Simulation summary

a free-standing (011) film of 7 cation layers cut from non-polar orthorhombic (Pbcn) Hf0.5Zr0.5O2 (indexed on a 4.9 × 5.7 × 5.2 Å cell, Hf and Zr in alternate planes, bare) was studied in r2SCAN+rVV10 (remark: not checked against measurements; the k-mesh can miss a band edge), where its ionisation energy (face with the higher vacuum level) equals 7.41 eV, its ionisation energy (face with the lower vacuum level) equals 7.16 eV, its electron affinity (face with the higher vacuum level) equals 2.91 eV, its electron affinity (face with the lower vacuum level) equals 2.66 eV and its theoretical band gap (counting any surface states) equals 4.50 eV. Within one-shot HSE06 on r2SCAN+rVV10 orbitals and geometries, a freestanding ZrO2 membrane with (001) faces and 6 cation layers, derived from the antipolar orthorhombic Pbca polymorph (indexed using lattice parameters 10.1, 5.3 and 5.1 Å, applied biaxial strain of +1.5%, nothing adsorbed) (remark: this method missed its lab check; the k-mesh can miss a band edge) is found to have an ionisation energy (from the bulk band edge, mean of both faces) of 9.00 eV. a free-standing (110) film of 8 cation layers cut from polar orthorhombic (Pca21) HfO2 (polar axis c, with 2 × (O replaced by 2 F) on each face per 36 Å² cell) was studied in one-shot HSE06 on r2SCAN+rVV10 orbitals and geometries (remark: not checked against measurements; the k-mesh can miss a band edge), where its ionisation energy (mean of both faces) equals 10.52 eV, its electron affinity (mean of both faces) equals 4.17 eV and its theoretical band gap (counting any surface states) equals 6.35 eV.